First-principles data

V3O7 [Pmm2] / r2SCAN+U+rVV10 / volume per atom 12 Å³/atom
La2Bi12O26Te5Se2 [Fmm2] / r2SCAN+rVV10 / calculated density 8.19 g/cc / energy above the convex hull of competing phases 9 meV per atom / E_coh 4.30 eV per atom